Q: What does DFT (LDA) give for a sheet of BiInSe3 (+2.4% uniaxial strain in its plane, at right angles to a shortest lattice vector)?
A: The electron affinity is 5.4 eV.

Q: What does DFT-r2SCAN give for a sheet of WMoS4?
A: The electron affinity is 4.3 eV.

Task: estimate the WC result for a 2D slab of ordered GaSe$_{0.5}$S$_{0.5}$.
Answer: electron affinity 3.8 eV

Q: What does DFT-PBEsol give for a 2D slab of ordered WSe$_{1.5}$Te$_{0.5}$ (uniaxial ΔL/L$_0$ = +0.75% along the in-plane direction orthogonal to a shortest lattice vector) (remark: doubtful)?
A: The electron affinity is 3.9 eV.

Q: What does DFT-PBEsol give for a 2D slab of SnPbCl$_4$ (with the lattice vectors of PbSnBr$_4$)?
A: The electron affinity is 4.5 eV.

Task: estimate the HSE06@PBE result for a 2D slab of Bi$_3$SbS$_3$Te$_3$ (strained +2% along both in-plane axes) (remark: doubtful).
Answer: electron affinity 5.0 eV

Q: What does RPBE give for a sheet of CrSnTe3?
A: The electron affinity is 4.5 eV.

Task: estimate the LAK result for a 2D slab of AlSe (aluminium monoselenide).
Answer: electron affinity 3.3 eV

Task: estimate the DFT (LDA) result for a sheet of Ge2MoCrTe6 (+1% biaxial strain in its plane).
Answer: electron affinity 5.1 eV

Q: What does DFT-r2SCAN give for a 2D slab of GeSSe (remark: doubtful)?
A: The electron affinity is 5.8 eV.

Q: What does DFT (LDA) give for a sheet of HfZrS4 (+1.6% uniaxial strain along a shortest lattice vector)?
A: The electron affinity is 5.5 eV.

Task: estimate the rSCAN result for a sheet of NiSnO2Cl2 (+0.75% uniaxial strain along a shortest lattice vector) (remark: doubtful).
Answer: electron affinity 4.2 eV